vacant O site near the boundary between non-crystalline Al2O3 and non-crystalline SiO2, in the amorphous Al2O3, 5.2 Å away from interface 1 by TASK (remark: one site in one model; a metastable level in HSE06; a nearby site is lower; a lower state of another sort isn't counted; includes a wider rearrangement of the stack; a lower structure may be missing; the same calculation in HSE06 missed its lab check) → trap energy ET − EV for the +2/+1 transition, with respect to the a-Al2O3 valence band 4.25 eV